formula & space group & system & method & remark & result \\
\hline
short-circuited Pt(111)/Hf$_{0.5}$Zr$_{0.5}$O$_2$(111)/Pt(111) capacitor with the film in the ferroelectric Pca2_1 phase & - & 6 cation planes thick, ordered alloy, fcc Pt strained to fit the film, abrupt single-domain model, polarization counted from cubic fluorite, with Nb in place of all the outermost cations and 1/2 O added for each outermost cation at its top interface & TASK on r²SCAN+rVV10 geometries & not checked against measurements; an electrode reconstructed; rough, as the potential in the film isn't linear; such voltages were far off in lab checks, mostly with the wrong sign & built-in bias V$_{bi}$ (TE minus BE electron barrier, D = 0) -0.58 V \\
interfacial diffusion of N along the Ti-terminated Ir(111)–TiN(111) coincidence boundary & - & surface cell ratio 16:13, misorientation 13.9°, ε1 = 0.8% and ε2 = 0.8% in TiN & r2SCAN meta-GGA & this method missed its lab check; an idealized interface & E$_a$ along [-101], with any defect formation energy included 1.96 eV; E$_a$ along [1-21], with any defect formation energy included 1.96 eV; change in diffusion activation energy from bulk to boundary (direction of lowest activation energy) -0.30 eV; activation enthalpy of s·δ·D$_{gb}$ relative to volume diffusion, lowest-energy direction -2.88 eV \\
dissociation of adsorbed CH$_3$OH into adsorbed CH$_2$OH and H on Ru(0001) with 1.9 preadsorbed Cp ligands per nm² & - & supercell area of 1.59 nm² & optB88-vdW//rev-vdW-DF2 & the same calculation in rev-vdW-DF2 missed its lab check on clean surfaces' barriers; any barrier to entering the layer is left out & transition-state energy relative to the gas-phase reactant 0.18 eV \\
clean Ge(001)-2×1 & - & reaction GeH3SiH3(g) → GeH2SiH3* + H* (dissociative adsorption) at neighbouring atoms of two dimers in one row (bare Ge and bare Ge), 2.56 nm² cell & RPBE//r²SCAN+rVV10 & not checked against measurements & ΔE$_{ads}$ before reaction (negative if bound) 0.19 eV; energy of reaction, from isolated reactants to product -0.67 eV \\
otherwise clean GaSb(110) & - & reaction PHC(CH3)3* → PH* + H* + CH2C(CH3)2(g) (β-hydride elimination; the group's β H atom goes to a surface Sb atom that is three or more bonds from its site) at two bonded surface atoms (Ga-PHC(CH3)3 and Sb-H), 1.58 nm² cell & HSE06-D3(BJ)//r²SCAN+rVV10 & not checked against measurements; a lower path may exist & barrier height with respect to the start of the path 2.99 eV; reverse barrier from the adsorbed products 0.13 eV; overall reaction barrier, maximum energy rise from any state to a subsequent state, including product desorption 3.28 eV \\
clean (111) surface of iridium & - & C atom (bonded to H, 2 C and Ir; one of 5 alike) of intact adsorbed (1,5-cyclooctadiene)(ethylcyclopentadienyl)iridium, coverage = 0.63/nm2 & r²SCAN on r²SCAN+rVV10 geometries & partly dissociated, with a bond stretched by over 18% & Q$_{Bader}$ of C (ground state) -0.15 e; C Bader charge (core-hole state, incl. hole charge) -1.16 e; gain in QTAIM electron population of the adsorbate due to the core hole (exaggerates the charge transfer) 0.78; range of initial-state C 1s core-level shifts among like atoms (max − min) 0.46 eV \\
a-In-Ga-O (cation ratio In:Ga = 3:1) & - & O atom (of a hydroxyl; neighbours Ga at 2.05 Å (which has 6 O), In at 2.15 Å (6 O); H at 0.973 Å; 0.97 Å from the defect) at interstitial H (charge +1; as a hydroxyl; nearest metals Ga at 2.2 Å, In at 2.6 Å, In at 3.0 Å, Ga at 3.1 Å and In at 3.2 Å), 1 eV smearing, energy calibration from the experimental ZnO peak position & r²SCAN with a full core hole & such values missed their lab check; a learned potential made the glass & O K-edge absorption onset at a cross section of 0.25 Mb 533.07 eV; O K-edge XAS centroid (528–548 eV) 539.40 eV; location of the 1st of 4 maxima in the O K-edge absorption cross-section 535.7 eV; O K-edge absorption peak energy (2nd of 4 peaks) 538.2 eV; hν at O K-edge XAS peak 3 of 4 541.5 eV; location of the 4th of 4 maxima in the O K-edge absorption cross-section 546.8 eV \\
gas-phase ligand exchange Ga(CH3)3 + Si(CH3)3(N(CH3)2) → Ga(N(CH3)2)(CH3)2 + Si(CH3)4 & - & - & transition-state theory with Eckart tunneling on ωB97M-V//ωB97X-D3(BJ) & not checked against measurements & log₁₀[k$_∞$(100 °C)/(cm³ molec⁻¹ s⁻¹)] -33.4; log₁₀[k$_∞$(200 °C)/(cm³ molec⁻¹ s⁻¹)] -30.0; log₁₀[k$_∞$(300 °C)/(cm³ molec⁻¹ s⁻¹)] -27.7; log₁₀[k$_∞$(400 °C)/(cm³ molec⁻¹ s⁻¹)] -26.1 \\
one added water molecule (whole or as two hydroxyls) in amorphous Ga-Zn oxide (Ga:Zn = 2:1) & - & - & HISS & a learned potential made the glass; not checked against measurements, and a related check on crystals missed & SD over void-adjacent sites of ΔE = E$_{2OH}$ − E$_{mol}$ 0.44 eV \\
adsorbate-free GaAs(110) & - & recoil ejection of As from the surface, outermost As atom held by 3 As-Ga bonds to the surface, recoil direction 50° from the outward normal with random open azimuth, 1.35 nm² cell, 0 K & RPBE on r²SCAN geometries & not checked against measurements & neutral As removal energy at frozen geometry 4.94 eV \\
lone Pt adatom on 3% biaxially compressed Cu(100) & - & - & r²SCAN+rVV10 & - & d$_{min}$(adatom–Cu) at the lowest-energy adsorption site 2.44 Å; h$_{ad}$ at the global-minimum site (zero at the clean surface's outermost atom) 1.73 Å; Bader charge in the most favourable adsorption site -0.54 e; magnitude of the adatom's Hirshfeld magnetic moment (spin only) at the lowest-energy site 0.00 Bohr magnetons \\
rutile TiO2 & P42/mnm & Al on Ti's site, net spin 1 μB at charge 0 and 0 μB at charge -1 & HISS & depends on the cell's size; the host also self-traps holes; such values missed their lab check & vertical absorption energy for exciting a valence band electron to the defect at charge 0 2.52 eV \\
the transition state of the gas-phase oxidative addition Pt(PF3)3 + HI → PtHI(PF3)3 & - & singlet path & ωB97X-D3(BJ) & - & distance between the I and H atoms of the bond being broken 1.64 Å; MBO of the breaking I–H bond 0.89; length of the developing platinum–iodine bond 2.95 Å; Mayer bond order (MBO) of the Pt–I bond being formed 0.28; length of the developing platinum–hydrogen bond 2.31 Å; Mayer bond order (MBO) of the Pt–H bond being formed 0.06 \\
magnesium oxide & - & Ge replacing Mg, spin state with total moment 1 μB for defect charge +1 and 0 μB for defect charge 0 & HSE06 hybrid DFT & one charge is never the lowest (negative U); from an extrapolated curve; such barriers missed their lab check, and real ones can be far lower & E$_b$,n (classical, CC diagram, q = +1 before capture) 0.26 eV \\
a-In-Ga-O (cation ratio In:Ga = 2:1) & - & O atom (bonded to 1 In and 2 Ga; 2.73 Å from the defect) at an O vacancy holding one H (charge +1; as H on metal; the missing O was bonded to 1 In and 2 Ga; nearest metals Ga at 1.9 Å, Ga at 2.5 Å, In at 2.6 Å, In at 2.9 Å and Ga at 3.6 Å) & HSE06 on r²SCAN geometries & such values missed their lab check; a learned potential made the glass & NQCC C_Q for ¹⁷O 5.70 MHz \\
sinoite (disilicon dinitride oxide) & - & P replacing Si complexed with P replacing Si, charge state 0 & r2SCAN meta-GGA & such values missed their lab check & ΔE$_B$(N 1s) w.r.t. perfect bulk (initial-state approx., 1 atom, 3.9 Å from defect center) 0.56 eV; ΔE$_B$(N 1s) w.r.t. perfect bulk (initial-state approx., 1 atom, 4.1 Å from defect center) -0.30 eV \\
O vacancy with added NH near the interface of SiO2 on the polar faces of 4H-SiC (model 3) & - & 0.8 Å into the amorphous SiO$_2$ from interface 1, the Si face (0001) of 4H-SiC against SiO$_2$ & TASK & one site in one model; a metastable level in HSE06; the passivant doesn't stay bonded at the defect; its rebonding leaves an atom further out short of a bond; the same calculation in HSE06 missed its lab check & Fermi level above the 4H-SiC VBM at which charge states -1 and -2 have equal formation energy 2.66 eV \\
C on O's site with added H near the interface of amorphous HfO2 on amorphous InGa3Zn2O8 & - & 6.8 Å into the amorphous InGa3Zn2O8 from interface 2 & HISS & one site in one model; one charge is only metastable; the glass itself may hold the carrier; includes a wider rearrangement of the stack; an unsure charge correction; its depth differs with its charge; the same calculation in HSE06 missed its lab check & thermodynamic transition level ε(+5/+4) relative to the valence band maximum of amorphous InGa$_3$Zn$_2$O$_8$ 4.48 eV \\
abstraction reaction Sn(CH$_3$)$_4$ + OH → Sn(CH$_2$)(CH$_3$)$_3$ + H$_2$O in the gas phase & - & - & CCSD(T)//ωB97X-D3(BJ) & the same calculation in ωB97M-V missed its lab check on activation energies; its basis overbinds saddles with such heavy atoms, so the barrier is probably too low & enthalpic barrier at 298 K from infinitely separated reactants along the doublet reaction path 4.5 kJ/mol \\
bare monoclinic ZrO$_2$(-111) & - & reaction SiH(NMe2)3 → SiH(NMe2)2* + NMe2* (dissociative adsorption), cell area 1.33 nm² & HSE06-D3(BJ)//r²SCAN+rVV10 & not checked against measurements & pre-reaction adsorption energy (negative = energetically favorable) -2.10 eV; reaction energy ΔE$_r$ with respect to the isolated reactants -2.20 eV; energy of reaction from the separated reactants to the product, minimized over the sites tried -2.61 eV \\
the reaction Rh(acac)(cod)* → Rh(cod)* + acac* on Rh(211) precovered with 7.9 O per nm² & - & 1.78 nm² cell, acac: acetylacetonate, cod: 1,5-cyclooctadiene & optB88-vdW//rev-vdW-DF2 & the same calculation in rev-vdW-DF2 missed its lab check on clean surfaces' barriers; any barrier to entering the layer is left out; only an estimate, as no saddle converged & transition-state energy relative to the gas-phase reactant -1.51 eV \\
Si$_{0.5}$Ge$_{0.5}$(100)-(2×1):H surface with one H bonded to each dimer atom & - & one impact of a neutral 25 eV Ar atom, perpendicular incidence, target point 0.1 Å from the highest Si, line 0.50 Å from H lying 1.4 Å above the top and 0.10 Å from Si lying at the top, substrate at 0 K, depth zero at the host's highest atom and negative above it & r²SCAN molecular dynamics & one trajectory, not a mean & slab kinetic energy at 446.6 fs 5.43 eV \\
chlorinated α-Al$_2$O$_3$(0001) surface with 5.1 nm⁻² terminal Cl and 5.1 nm⁻² bridging OH & - & C atom (in C4H10AlO; bonded to 3 H and C; 0.6 Å above the adsorbate-free surface's top heavy atom) of the adsorbed product of the step O-H* + AlMe2(OiPr) → O-AlMe(OiPr)* + CH4, coverage = 0.73/nm2 & r²SCAN ΔSCF on r²SCAN+rVV10 geometries & its lab check passed, but had no case like this; the product may have lower forms & binding energy E$_b$ of the carbon 1s level with respect to the vacuum level of the surface without adsorbates (calibrated to one measured line) 291.09 eV \\
non-crystalline In–Ga–Zn oxide with [In]:[Ga]:[Zn] = 3:2:1 & - & Ga atom (neighbours O at 1.83, 1.85 and 1.91 Å; H at 1.59 Å; nearest metal Zn at 3.08 Å; 1.59 Å from the defect) at interstitial H (charge -1; as H on metal; nearest metals Ga at 1.6 Å, In at 2.3 Å, Zn at 2.7 Å, In at 2.8 Å and In at 3.3 Å) & r2SCAN meta-GGA & such values missed their lab check; a learned potential made the glass; usually not the lowest form at this charge & nuclear quadrupole coupling constant C_Q of ⁷¹Ga 19.5 MHz; η (EFG) 0.25 \\